DFT results

β-TeO3, 5 GPa by PBE -> minimum optical phonon frequency ω_min at the Γ point (imaginary modes negative) 199.3 cm-1
tetragonal PdO2 (I41/amd) by MACE-MPA-0 (machine-learned potential) -> cell volume per atom 13.0 A^3/atom
tetragonal RuVHf2 (P4/mmm) by PBE -> density of states N(E) averaged over approximately EF ± 0.2 eV 1.273 states/eV per atom, average vF 3.564 10⁵ m/s
ordered W0.5Mo0.5S2, two-dimensional crystal by PBEsol -> cell length a 3.145 Å, b-axis lattice constant 5.652 Å, mean NN distance 2.402 Å, thickness d from the bottommost to the topmost atom 3.463 Å, minimum first-shell coordination distance d_min of Mo 2.375 Å, longest Mo–neighbour distance in the first coordination sphere 2.746 Å